When the reaction AlH(Cp)* → Al(Cp)* + H* on Al-terminated θ-CuAl2(001) is calculated with harmonic transition-state theory on optB88-vdW//rev-vdW-DF2 (remark: the same calculation in rev-vdW-DF2 missed its lab check on barriers), the log10(k_f/s⁻¹) at 200 °C is 10.3, the log10(k_f/s⁻¹) at 300 °C is 10.7, the log10(k_f/s⁻¹) at 400 °C is 11.0 and the log10 of the backward rate constant in site⁻¹ s⁻¹ at 300 °C and unit coverages is 12.3.